{"compound": "trigonal HfSnS3Se", "space_group": "P3m1", "system": "substitutional niobium impurity at the hafnium site, 1 in 4", "method": "vdW-DF-cx", "remark": "doubtful", "total spin magnetic moment of the cell [Bohr magnetons]": 0.009, "maximum local spin moment [Bohr magnetons]": 0.005}
{"compound": "tetragonal barium lead tin oxide (BaPbSn2O6)", "space_group": "I-42m", "system": "substitutional scandium impurity at the tin site, 1 in 6", "method": "GGA-PBE", "remark": "doubtful: the moment doesn't fit the electron count, so bands are partly filled on this k-mesh", "total spin magnetic moment of the cell [Bohr magnetons]": 0.812, "maximum local spin moment [Bohr magnetons]": 0.045}
{"compound": "rutile SnO2", "space_group": "P42/mnm", "system": "neutral Sn vacancy, 24-atom cell", "method": "GGA-PBEsol", "total spin magnetic moment of the cell [Bohr magnetons]": 3.989, "maximum local spin moment [Bohr magnetons]": 0.563}
{"compound": "cadmium dichloride", "system": "substitutional sulfur impurity at the chlorine site in a sheet, 1 in 24", "method": "GGA-PBEsol", "total spin magnetic moment of the cell [Bohr magnetons]": 1, "maximum local spin moment [Bohr magnetons]": 0.517}
{"compound": "MgZnO2", "space_group": "P-4m2", "system": "Ag substituting for Mg, 1 in 8", "method": "WC", "total spin magnetic moment of the cell [Bohr magnetons]": 1, "maximum local spin moment [Bohr magnetons]": 0.308}
{"compound": "InGaAs2", "space_group": "P3m1", "system": "Sn substituting for As (next to 1 Ga and 3 In), 1 in 18", "method": "HSE06 hybrid DFT", "remark": "doubtful", "total spin magnetic moment of the cell [Bohr magnetons]": 1}
{"compound": "rhombohedral MgB2TiO6", "space_group": "R-3", "system": "neutral missing boron atom, 40-atom cell", "method": "GGA-PBEsol", "total spin magnetic moment of the cell [Bohr magnetons]": 3, "maximum local spin moment [Bohr magnetons]": 0.490}
{"compound": "monoclinic ordered Ga1.5Al0.5O3", "space_group": "Cm", "system": "neutral missing gallium atom (site 1 of 3), 30-atom cell", "method": "r2SCAN+D3(BJ)-ATM", "total spin magnetic moment of the cell [Bohr magnetons]": 3, "maximum local spin moment [Bohr magnetons]": 0.533}
{"compound": "monoclinic Si2CO6", "space_group": "C2", "system": "substitutional nitrogen impurity at the oxygen site (site 1 of 3), 16.7% N", "method": "WC", "total spin magnetic moment of the cell [Bohr magnetons]": 1, "maximum local spin moment [Bohr magnetons]": 0.294}
{"compound": "trigonal ordered CuGa0.5Al0.5O2", "space_group": "P-3m1", "system": "neutral missing gallium atom, 32-atom cell", "method": "AM05", "total spin magnetic moment of the cell [Bohr magnetons]": 3, "maximum local spin moment [Bohr magnetons]": 0.277}
{"compound": "KNaMg2As2", "space_group": "Pmm2", "system": "Si substituting for As (site 2 of 2), under -1.5% of biaxial strain in the (100) plane, 1 in 8", "method": "WC", "remark": "doubtful", "total spin magnetic moment of the cell [Bohr magnetons]": 0.333, "maximum local spin moment [Bohr magnetons]": 0.132}
{"compound": "hexagonal barium niobium oxide (Ba4Nb2O9)", "space_group": "P63/m", "system": "substitutional potassium impurity at the barium site (site 3 of 3), 1 in 8", "method": "DFT-LDA", "total spin magnetic moment of the cell [Bohr magnetons]": 1, "maximum local spin moment [Bohr magnetons]": 0.101}
{"compound": "Si5GeN8", "space_group": "Pm", "system": "O substituting for N (site 3 of 8), 1 in 16", "method": "RPBE+D3", "total spin magnetic moment of the cell [Bohr magnetons]": 0.999, "maximum local spin moment [Bohr magnetons]": 0.325}
{"compound": "monoclinic Co-Ni-Al compound CoNiAl2", "space_group": "C2/m", "system": "substitutional zinc impurity at the nickel site, under +0.5% of biaxial strain in the (001) plane, 1 in 8", "method": "GGA-PBEsol", "remark": "doubtful", "total spin magnetic moment of the cell [Bohr magnetons]": 1.01}
{"compound": "SnF4", "space_group": "I4/mmm", "system": "O substituting for F (1-fold site), under +0.8% of biaxial strain in the (001) plane, 5% O", "method": "DFT-LDA", "total spin magnetic moment of the cell [Bohr magnetons]": 1}
{"compound": "trigonal gallium aluminum arsenide (Ga5AlAs6)", "space_group": "P3m1", "system": "substitutional zinc impurity at the gallium site (site 3 of 5), 1 in 20", "method": "PBE+D3", "remark": "doubtful", "total spin magnetic moment of the cell [Bohr magnetons]": 0.308, "maximum local spin moment [Bohr magnetons]": 0.047}